Computed values

1. BH2OC(CH3)(CHC(CH3)(O))/Mo(110): detailed balance with unit sticking on optB88-vdW//rev-vdW-DF2 (remark: the same calculation in rev-vdW-DF2 missed its lab check on binding energies) log10 k_des(200 °C) in s⁻¹ -15.1, log10 k_des(300 °C) in s⁻¹ -9.0, log10 k_des(400 °C) in s⁻¹ -4.7
2. F-terminated α-cristobalite SiO2(101) (4.9 F nm⁻²), etch step (*O)2SiF2 + H2O(g) → (*O)SiF2(OH) + *OH (H2O breaking the Si-O back bond; once the site has reacted with 1 HF), in-plane cell area of 1.63 nm²: HSE06-D3(BJ)//r2SCAN+rVV10 (remark: r2SCAN+rVV10 missed its lab check on barriers; a lower path may exist) ΔE‡ relative to the adsorbed reactants 1.18 eV, transition state energy E_TS referenced to the free reactants 0.95 eV, ΔE‡_rev 0.92 eV, E_a,overall (largest value of later-state energy minus earlier-state energy) 1.18 eV
3. (2×1) phase of H-covered Si(001), reaction H* + H* → H2(g) (recombinative desorption) with one atom from each of two neighbouring top atoms that aren't dimerised (GeH-H and GeH-H), surface supercell of 2.36 nm²: transition-state theory on RPBE//r2SCAN+rVV10 (remark: r2SCAN+rVV10 missed its lab check on barriers; a lower path may exist) log10 k (k in s⁻¹) at 400 °C 1.1, log10 k (k in s⁻¹) at 600 °C 4.4, log10 k (k in s⁻¹) at 800 °C 6.5, log10 k (k in s⁻¹) at 1000 °C 8.0
4. cyclo[CH2CH2CH2CH2CH] adsorbate on Ni-terminated Ni2Si(100) in the δ phase (setting with b < a < c): RPBE//rev-vdW-DF2 (remark: the same calculation in rev-vdW-DF2 missed its lab check) formation energy relative to CH4(g) and H2(g) 4.97 eV
5. a-HfO2 with a surface OH coverage of 6.7 per nm², reaction HfCl4 → HfCl3* + Cl* at a full inhibitor layer of HCOOH (bound by HCOOH + OH* → CHO2* + H2O; 6.7 per nm²), less one molecule per cell,, 1.19 nm² slab cell, gas phase at 10 Pa: transition-state theory on rev-vdW-DF2//r2SCAN+rVV10 (remark: not checked against measurements; from a constrained structure, not a true saddle; one patch of a glass that a learned potential made; other bonds change too; with estimated vibrations) log10 of the backward rate constant (s⁻¹) at 250 °C -0.7
6. La_Hf defect at the head-to-tail 90° (011) domain wall in Pca21 Hf0.5Zr0.5O2, a twin that exchanges b and c, by the operation (a,c,b), cations ordered in planes that alternate along a, charge -1, defect at (0, 0, 0) of the non-polar parent's cell, one defect per 75 Å² of wall: HSE06 on r2SCAN+rVV10 geometries (remark: not checked against measurements; the periodic cell distorts the wall's potential step; uncorrected for its images' field, which can attract the wall) absolute value of the defect energy difference between the two domains 0.001 eV
7. the reaction C2H4* → CH2CH* + H* on Si-terminated C49-TiSi2(021) (axes a < c < b): harmonic transition-state theory on RPBE//rev-vdW-DF2 log₁₀ of the forward rate constant k_f (s⁻¹) at 200 °C 3.2, log₁₀ of the forward rate constant k_f (s⁻¹) at 300 °C 4.9, log₁₀ of the forward rate constant k_f (s⁻¹) at 400 °C 6.1, log10 of the backward rate constant in site⁻¹ s⁻¹ at 300 °C and unit coverages 4.7, log10 of the fraction of gas-phase collisions with the surface that lead to reaction at 300 °C -7.8
8. non-crystalline InGaZnO4 formed by cooling at 270 kelvin per picosecond, O atom (bonded to 2 Ga; to 1 In and 2 Ga without the defect; 3.45 Å from the defect) at an O vacancy (charge +2; the missing O was bonded to 1 In and 2 Zn; nearest metals Zn at 2.6 Å, Zn at 2.7 Å, In at 3.1 Å, Zn at 3.5 Å and Ga at 3.6 Å): LAK on r2SCAN geometries (remark: such values missed their lab check; a learned potential made the glass; includes a lasting rearrangement of the glass) ¹⁷O quadrupolar coupling constant C_Q 3.82 MHz
9. a-MoO3 surface (4.1 OH nm⁻²) representing the native oxide of molybdenum, reaction O-H* + HfI4 → O-HfI3* + HI, supercell area of 1.46 nm²: rev-vdW-DF2//r2SCAN+rVV10 (remark: not checked against measurements; one patch of a glass that a learned potential made) energy of the adsorbed products relative to the separated reactants -1.08 eV
10. amorphous Al2O3 with 7.2 OH per nm², C atom (bonded to H and 2 C; C-C 1.41 Å; one of 3 alike) of intact adsorbed MgCp2, coverage 0.90 per nm²: r2SCAN ΔSCF on r2SCAN+rVV10 geometries (remark: not checked against measurements; one small patch, and a learned potential made the glass; the surface is metastable, as it has a lower form; partly dissociated, with a bond stretched by over 18%; a bond of the surface opens) C 1s XPS chemical shift vs. C bonded to H, 2 C and Mg in gaseous Cp2Mg -2.12 eV, initial-state part of the C 1s shift (relative to C bonded to H, 2 C and Mg in gaseous MgCp2) -1.17 eV, final-state (screening) part of the C 1s shift (relative to C bonded to H, 2 C and Mg in gaseous MgCp2) -0.95 eV
11. an O vacancy near the interface of amorphous HfO2 on amorphous InGaZnO4, 0.0 Å into the amorphous HfO2 from interface 1: HISS (remark: one site in one model; shallow levels aren't counted; includes a wider rearrangement of the stack; a lower structure may be missing) stable charge state q for any E_F in the a-InGaZnO4 gap 2 e
12. gaseous trifluoroacetic acid (CF3COOH), C atom (bonded to 2 O and C), isolated molecule: r2SCAN+rVV10 smallest bonded C–O distance 1.19 Å, longest C–O bond length 1.34 Å, length of the C–C bond 1.54 Å
13. P21/c monoclinic phase of Hf0.5Zr0.5O2 with La dopants at 6.25% of cation sites and charge-neutralizing O vacancies at 1.56% of sites, lattice-matched to the polar phase's (001) plane under -3% biaxial strain, own minimum-energy orientation, cation disorder from a single Hf15Zr15La2O63 SQS: LDA (remark: not checked against measurements) calculated band gap (counting any defect levels) 3.5 eV
14. P21/c monoclinic phase of HfO2 with Ca dopants at 3.12% of cation sites and charge-neutralizing O vacancies at 1.56% of sites, lattice-matched to the polar phase's (111) plane under +1% biaxial strain, own minimum-energy orientation, cation disorder from a single Hf31CaO63 SQS: HSE06 on r2SCAN+rVV10 geometries (remark: not checked against measurements) calculated band gap (counting any defect levels) 5.2 eV
15. clean W(110), reaction HfCp(NMe2)3 → C11H22HfN3* + H* (by C-H scission; HfCp(NMe2)3 = (cyclopentadienyl)tris(dimethylamido)hafnium) at a full inhibitor layer of butanal (bound by butanal → C4H7O* + ½ H2; 4.0 per nm²), less one molecule per cell,, supercell area of 1.48 nm²: optB88-vdW//r2SCAN+rVV10 (remark: not checked against measurements; other bonds change too) energy of the adsorbed products relative to the separated reactants -1.85 eV
16. gaseous (CF3CO)2O, name: trifluoroacetic anhydride: ωB97M-V//ωB97X-D3(BJ) C 2p character of the excess-electron orbital in the relaxed anion 41 %, O 2p character of the excess-electron orbital in the relaxed anion 39 %, C 2s character of the excess-electron orbital in the relaxed anion 9 %, portion of the geometry-optimised anion's extra-electron orbital falling outside the shells occupied in the free atoms 7 %, r_rms (added-electron orbital, anion at its optimized geometry) 1.4 Å